Compound, Case, Theory, Remark, Standard electrode potential vs SHE [V]
the aqueous half-reaction [MoOF5]⁻ + e⁻ ⇌ [MoOF5]²⁻, -, ωB97M-V/SMD//B3LYP-D4 with no outer waters and a literature proton hydration energy, this method missed its lab check; the method's mean absolute error on like measurements is 0.49 V, 0.87
aqueous half-reaction [VO(OH)(H2O)4]⁺ + e⁻ ⇌ [V(OH)3(H2O)3], -, ωB97M-V/C-PCM//B3LYP-D4 with no outer waters and a literature proton hydration energy, the same calculation in ωB97M-V/SMD missed its lab check, 0.24
aqueous half-reaction [CoCl3(H2O)3] + e⁻ ⇌ [CoCl3(H2O)3]⁻, -, ωB97M-V/C-PCM//B3LYP-D4 with no outer waters and a literature proton hydration energy, the same calculation in ωB97M-V/SMD missed its lab check, 2.19
aqueous half-reaction [Cu(C2H3O2)2(H2O)3] + e⁻ ⇌ [Cu(C2H3O2)2]⁻ + 3 H2O, "ligand, in any protonation state: acetate", ωB97M-V/C-PCM//B3LYP-D4 with no outer waters and a literature proton hydration energy, the same calculation in ωB97M-V/SMD missed its lab check, 0.32
aqueous half-reaction [Ru(H2O)6]³⁺ + e⁻ ⇌ [Ru(H2O)6]²⁺, -, PBE0-D3(BJ)/SMD//B3LYP-D4 with 12 explicit outer waters, the method's mean absolute error on like measurements is 0.19 V; a structure keeps a stray imaginary mode, 0.12
aqueous half-reaction [Ir(NH3)4(H2O)2]⁴⁺ + e⁻ ⇌ [Ir(NH3)4(H2O)2]³⁺, -, ωB97M-V/C-PCM//B3LYP-D4 with no outer waters and a literature proton hydration energy, the same calculation in ωB97M-V/SMD missed its lab check, 3.62
aqueous half-reaction [RuO2(OH)(H2O)2]⁺ + H2O + 2 H⁺ + 2 e⁻ ⇌ [Ru(OH)3(H2O)3]⁺, -, LC-ωPBE-D3(BJ)/SMD//B3LYP-D4 with no outer waters, "the same calculation in ωB97M-V/SMD missed its lab check; the method's mean absolute error on like measurements is 0.44 V; a closed shell was kept, though an open one is lower", 1.48
aqueous half-reaction [MoOCl2(H2O)3] + e⁻ ⇌ [MoCl2(OH)2(H2O)2]⁻, -, r2SCAN-D4/SMD//B3LYP-D4 with 12 explicit outer waters, the method's mean absolute error on like measurements is 0.30 V, -0.24
aqueous half-reaction [Fe(NH3)4(H2O)2]³⁺ + e⁻ ⇌ [Fe(NH3)4(H2O)2]²⁺, -, r2SCAN-D4/SMD//B3LYP-D4 with 12 explicit outer waters, the method's mean absolute error on like measurements is 0.30 V; a species may have a lower form, 0.45
aqueous half-reaction [SnF2(OH)2(H2O)2] + 2 H⁺ + 2 e⁻ ⇌ [SnF2(H2O)] + 3 H2O, -, DLPNO-CCSD(T)/CBS//B3LYP-D4 plus ωB97M-V/SMD solvation with no outer waters, the same calculation in ωB97M-V/SMD missed its lab check; the method's mean absolute error on like measurements is 0.29 V, 0.35
aqueous half-reaction [SnCl4(OH)2]²⁻ + 2 H⁺ + 2 e⁻ ⇌ [SnCl4]²⁻ + 2 H2O, -, r2SCAN-D4/SMD//B3LYP-D4 with no outer waters, the same calculation in ωB97M-V/SMD missed its lab check; the method's mean absolute error on like measurements is 0.26 V, 0.19
the aqueous half-reaction [RuOF4(H2O)] + 2 H⁺ + 2 e⁻ ⇌ [RuF4(H2O)2], -, PBE0-D3(BJ)/SMD//B3LYP-D4 with 12 explicit outer waters, the method's mean absolute error on like measurements is 0.19 V; spin-contaminated, 1.92